Simulation summary

Compound	Symmetry	Theory	Result
TiNb12In3	Pmmm	r²SCAN	states at the Fermi level 1.22 per eV per atom
Tl3Br7F	Cm	r²SCAN+rVV10	calculated band gap 0.00 eV
NaCaDyF6	#143	r²SCAN	mean Bader charge (Na) 0.91 e; mean Bader charge (Ca) 1.69 e; mean Bader charge (Dy) 2.37 e; mean Bader charge (F) -0.83 e
Ag2HgRuF8	#10	r²SCAN	Neel temperature 4.6 K; mean field temperature 6.9 K; Curie Weiss temperature -1.2 K; magnon bandwidth 2.5 meV; fastest magnon speed 1.1 km/s; slowest magnon speed 0.40 km/s
Ac3Al4Si6	#164	r²SCAN	permittivity at 633 nm (ε1) 5.3; permittivity at 633 nm (ε2) 14
K2Na2SeS	#99	r²SCAN+rVV10	hole mass (in the ab plane) 1.4 m_e
HfTa2N	#129	r²SCAN	formation energy -0.91 eV per atom
Ti2AgGa	#123	r²SCAN	field gradient Vzz (Ga) -8.53 ×10²¹ V/m²; field gradient's asymmetry (Ga) 0.03; quadrupole coupling size (Ga) 35.3 MHz; highest NQR line (Ga) 17.6 MHz